Calculated properties

Lu2TeS (R-3m) was studied in PET-OMat-S (machine-learned potential) (remark: without LO-TO splitting), where its maximum zone-center phonon frequency (no LO-TO splitting) equals 305 cm-1.
Within DFT (PBEsol), CaRhAs (P42/mmc) (remark: without LO-TO splitting) is found to have a maximum zone-center phonon frequency (no LO-TO splitting) of 390 cm-1.
Sr2Ni3 (P-3m1) was studied in DFT (PBEsol) (remark: without LO-TO splitting), where its maximum zone-center phonon frequency (no LO-TO splitting) equals 273 cm-1.
Within MACE-MPA-0 (machine-learned potential), CdAl2O4 (cadmium aluminate) (P-42m) (remark: without LO-TO splitting) is found to have a maximum zone-center phonon frequency (no LO-TO splitting) of 693 cm-1.
Within MACE-MPA-0 (machine-learned potential), Zr4Pd7Ge6 (Im-3m) (remark: without LO-TO splitting) is found to have a maximum zone-center phonon frequency (no LO-TO splitting) of 209 cm-1.
Pt3Ni4Cu (I4/mmm) was studied in EAM (force field) (remark: without LO-TO splitting), where its maximum zone-center phonon frequency (no LO-TO splitting) equals 266 cm-1.
C20H20F6O4PS12 (P-1) was studied in r2SCAN+D3(BJ) (remark: without LO-TO splitting), where its maximum zone-center phonon frequency (no LO-TO splitting) equals 3167 cm-1.
Within DFT (PBEsol), CdZn4SeTe4 (Imm2) (remark: without LO-TO splitting) is found to have a maximum zone-center phonon frequency (no LO-TO splitting) of 214 cm-1.
Mg4La4CdHg3In4 (P-43m) was studied in DFT (PBEsol) (remark: without LO-TO splitting), where its maximum zone-center phonon frequency (no LO-TO splitting) equals 180 cm-1.
Within PET-OMat-S (machine-learned potential), Li2MgZnN2 (R3m) (remark: without LO-TO splitting) is found to have a maximum zone-center phonon frequency (no LO-TO splitting) of 535 cm-1.
Within PET-OMat-S (machine-learned potential), PbMgSeTe (P2/m) (remark: without LO-TO splitting) is found to have a maximum zone-center phonon frequency (no LO-TO splitting) of 236 cm-1.
Sc2NiCu2 (I4/mmm) was studied in DFT (PBEsol) (remark: without LO-TO splitting), where its maximum zone-center phonon frequency (no LO-TO splitting) equals 274 cm-1.
Ca2NiCu3Ga4 (P-4m2) was studied in MACE-MPA-0 (machine-learned potential) (remark: without LO-TO splitting), where its maximum zone-center phonon frequency (no LO-TO splitting) equals 203 cm-1.
Within r2SCAN+D3(BJ), C10H12O8 (P-1) (pressure: 4.5 GPa) (remark: without LO-TO splitting) is found to have a maximum zone-center phonon frequency (no LO-TO splitting) of 3256 cm-1.
Within MACE-MPA-0 (machine-learned potential), Lu5SbBi4 (I4/m) (remark: without LO-TO splitting) is found to have a maximum zone-center phonon frequency (no LO-TO splitting) of 134 cm-1.
Within DFT (PBEsol), NiCu6 (Fmmm) (remark: without LO-TO splitting) is found to have a maximum zone-center phonon frequency (no LO-TO splitting) of 278 cm-1.
Within DFT (PBEsol), Au3GaTe4 (I-42m) (remark: without LO-TO splitting) is found to have a maximum zone-center phonon frequency (no LO-TO splitting) of 192 cm-1.
MgTiN2 (P3m1) was studied in PET-OMat-S (machine-learned potential) (remark: without LO-TO splitting), where its maximum zone-center phonon frequency (no LO-TO splitting) equals 679 cm-1.
Within DFT (PBEsol), MgSrCaFeO6 (F-43m) (remark: without LO-TO splitting) is found to have a maximum zone-center phonon frequency (no LO-TO splitting) of 788 cm-1.
WO3 (tungsten(VI) oxide) (P6/mmm) was studied in HISS (remark: without LO-TO splitting), where its maximum zone-center phonon frequency (no LO-TO splitting) equals 950 cm-1.
TiNbSi2As2 (P4mm) was studied in DFT (PBEsol) (remark: without LO-TO splitting), where its maximum zone-center phonon frequency (no LO-TO splitting) equals 425 cm-1.
Ta7Ni (Im-3m) was studied in PET-OMat-S (machine-learned potential) (remark: without LO-TO splitting), where its maximum zone-center phonon frequency (no LO-TO splitting) equals 176 cm-1.
Within PET-MAD-S 1.6 (machine-learned potential), Sn6GeSi5 (P3m1) (remark: without LO-TO splitting) is found to have a maximum zone-center phonon frequency (no LO-TO splitting) of 459 cm-1.
Within PET-OMat-S (machine-learned potential), V2Fe3Ni3 (Pmmm) (remark: without LO-TO splitting) is found to have a maximum zone-center phonon frequency (no LO-TO splitting) of 273 cm-1.
Within PET-MAD-S 1.6 (machine-learned potential), Hf4MoGe3 (I4/mcm) (remark: without LO-TO splitting) is found to have a maximum zone-center phonon frequency (no LO-TO splitting) of 264 cm-1.
Ni4TiSi3 (Cmm2) was studied in r2SCAN meta-GGA (remark: without LO-TO splitting), where its maximum zone-center phonon frequency (no LO-TO splitting) equals 406 cm-1.
Within DFT (PBEsol), AuBe5-type UNi5 ((111) plane strained biaxially by +4.5%) (remark: without LO-TO splitting) is found to have a maximum zone-center phonon frequency (no LO-TO splitting) of 393 cm-1.
Ir4MgZnTi2 (I4/mmm) was studied in PET-MAD-S 1.6 (machine-learned potential) (remark: without LO-TO splitting), where its maximum zone-center phonon frequency (no LO-TO splitting) equals 354 cm-1.
FeNiAl2 (P4/mmm) was studied in r2SCAN meta-GGA (remark: without LO-TO splitting), where its maximum zone-center phonon frequency (no LO-TO splitting) equals 405 cm-1.
Within PET-OMat-S (machine-learned potential), Mg2PbSnTe4 (P2/m) (remark: without LO-TO splitting) is found to have a maximum zone-center phonon frequency (no LO-TO splitting) of 187 cm-1.
Within PET-OMat-S (machine-learned potential), Co2AuSn (P4/mmm) ((100) plane strained biaxially by -2%) (remark: without LO-TO splitting) is found to have a maximum zone-center phonon frequency (no LO-TO splitting) of 236 cm-1.
Tl2SnSeTe (P21/m) was studied in PET-OMat-S (machine-learned potential) (remark: without LO-TO splitting), where its maximum zone-center phonon frequency (no LO-TO splitting) equals 174 cm-1.